Computed values

Q: What does ωB97M(2)//PBE0-D3(BJ) give for the gas-phase reaction BiH2(iBu) → BiH + isobutane (remark: not checked against measurements; the products need a change of spin)?
A: The ΔH‡_298K for a single step is 144.2 kJ mol⁻¹.

Task: estimate the RPBE + defect scattering theory result for osmium at a substitutional site in Al (Fm-3m).
Answer: residual resistivity increase per at.% of defects, dilute limit 6.01 μΩ cm per at.%

Q: What does HSE06-D3(BJ)//r2SCAN+rVV10 give for the reaction Ru(tmm)(CO)3 → Ru(tmm)(CO)2* + CO (Ru(tmm)(CO)3 = tricarbonyl(trimethylenemethane)ruthenium) at a full inhibitor layer of 3-hexyne (bound by hexyne + H* → C6H11*; 3.0 per nm²), less one molecule per cell, on hydroxylated monoclinic ZrO2 (-111) surface with a bridging OH density of 4.5 nm⁻² (1.33 nm² of surface per supercell) (remark: not checked against measurements; the reference layer relaxed to a lower form; the separated products may be too high)?
A: The reaction energy from the separated reactants to the separated products is 1.58 eV.

Q: What does DFT (r2SCAN) give for wurtzite-structure GaN with 16.7% of its cation sites occupied by Sc ((0001) layer biaxially strained by -3%, one quasi-random Ga40Sc8N48 structure, one polar domain) (remark: not checked against measurements)?
A: The second-order elastic constant C11 is 353 GPa, the second-order elastic constant C12 is 169 GPa, the second-order elastic constant C13 is 125 GPa, the second-order elastic constant C33 is 378 GPa and the second-order elastic constant C44 is 73 GPa.

Task: estimate the r2SCAN+rVV10 result for h-BN-like AlN with 33.3% Dy substitution on the cation sublattice, layers constrained to be planar (cell and ions relaxed to zero stress, single Al32Dy16N48 SQS cell) (remark: not checked against measurements).
Answer: energy difference from the wurtzite phase, E − E_wurtzite 225.8 meV per formula unit

Q: What does r2SCAN-D4//ωB97X-D3(BJ) give for dissociative electron ionisation of isolated Mo(C6H6)2 (products: Mo(C6H6), C6H6⁺, 2 e⁻) (remark: not checked against measurements)?
A: The thermochemical threshold at 0 K is 12.55 eV.

Q: What does a collision-limit estimate on r2SCAN-D4//PBE0-D3(BJ) with Lindemann falloff give for the gas-phase reaction CuF → Cu + F (remark: not checked against measurements)?
A: The upper bound on the rate constant as log10(k/s⁻¹), 300 °C, 100 Pa N2 is -30.5.

Q: What does r2SCAN+rVV10 give for antipolar orthorhombic (Pbca) ZrO2 with Ce on 6.25% of the cation sites (clamped to the polar phase's (001) plane at -3% biaxial strain, in its own lowest orientation, one quasi-random Zr30Ce2O64 cell)?
A: The unit-cell volume per cation site is 33.71 Å³ and the σ∥ (mean in-plane stress, tensile positive) is -3.6 GPa.

Q: What does hybrid DFT (HSE06) give for As on N's site in free-standing monolayer h-BN (remark: such values missed their lab check)?
A: The (+/0) thermodynamic transition level above the valence band edge is -0.61 eV, the (+1/0) charge transition level relative to the vacuum level is -7.18 eV, the acceptor ionization energy (0/−) is 5.83 eV and the (0/-1) charge transition level relative to the vacuum level is -0.74 eV.

Q: What does PW6B95-D3(BJ)//ωB97X-D3(BJ) give for the gas-phase reaction between RuO4 and SiH2Cl2 yielding the addition product RuO3(SiH2ClO)Cl (remark: not checked against measurements)?
A: The enthalpy barrier at 298 K with respect to the free reactants on the singlet potential energy surface is 105.2 kJ mol⁻¹.

Q: What does scalar-relativistic r2SCAN give for an isolated pair of neutral Li and Ir atoms (lowest electronic state found, positive if the Ir end is positive)?
A: The electric dipole moment μ(r = 0.4 Å) is 1.42 D, the electric dipole moment μ(r = 0.45 Å) is 1.58 D, the electric dipole moment μ(r = 0.5 Å) is 1.73 D, the electric dipole moment μ(r = 0.6 Å) is 1.94 D, the electric dipole moment μ(r = 0.7 Å) is 1.98 D and the electric dipole moment μ(r = 0.8 Å) is 1.83 D.

Q: What does r2SCAN on r2SCAN+rVV10 geometries give for a free-standing Hf0.5Zr0.5O2 slab (parent phase: polar orthorhombic Pca21, orientation: (001), cation layers: 4) (c as the polar axis, Hf and Zr alternating plane by plane, 1 by 2 supercell of area 53 Å² with 1 O²⁻ shifted to its positive face from its negative face) (remark: not checked against measurements; it may have no barrier to the lower form; rough, as the bare film leaves this phase; only metastable)?
A: The formation energy per surface charge pair, referenced to the bare film (negative values are favorable) is 3.153 eV.

Q: What does RPA@PBEsol//r2SCAN+rVV10 give for the reaction 1/2 F2(g) → F(surface) on initially bare Si0.5Ge0.5(100), with buckled dimers (p(2×2)), after adsorbing 8.2 F per nm² (periodic surface cell, 1.23 nm² in area) (remark: r2SCAN+rVV10 missed its lab check on metals; a rebuilt layer, which a real surface needn't reach; one random arrangement of the alloy)?
A: The mean energy change of the reaction on going from zero to this coverage is -4.32 eV.

Q: What does harmonic transition-state theory on r2SCAN+rVV10//rev-vdW-DF2 give for the reaction SiBr2I2* → SiBrI2* + Br* on Si-terminated tetragonal MoSi2(112) (remark: the same calculation in rev-vdW-DF2 missed its lab check on barriers; an adsorbate has partly split; the barrier may be far too high, as the path may not begin at the reactant's lowest pose; the saddle is mainly another motion than the bond's breaking)?
A: The log10 of the forward rate coefficient in s⁻¹ at 200 °C is -2.8, the log10 of the forward rate coefficient in s⁻¹ at 300 °C is -0.2 and the log10 of the forward rate coefficient in s⁻¹ at 400 °C is 1.7.

Q: What does RPBE give for V_Co–V_Si complex in CoSi2 (Fm-3m) (remark: the same calculation in r2SCAN missed its lab check on diffusion in compounds)?
A: The migration energy ΔEm is 0.95 eV and the sum of defect formation energy and migration barrier, stoichiometric crystal at 300 °C is 3.61 eV.

Q: What does RPBE give for Zn migration by the vacancy mechanism in Mo (Im-3m) (path: the lowest for long-range travel, on Mo's site, paired with a vacancy of Mo) (remark: the same calculation in PBEsol missed its lab check)?
A: The lowest eigenvalue of the saddle-point elastic dipole tensor relative to the orientation-averaged ground state (positive for lattice expansion) is -2.8 eV, the middle principal value of the elastic dipole difference between the transition state and the orientational average of the ground state, positive for expansion is 2.1 eV and the ΔP_max, largest principal elastic dipole of the transition state after subtracting the orientation-averaged ground-state dipole (positive for dilatation of the crystal) is 3.0 eV.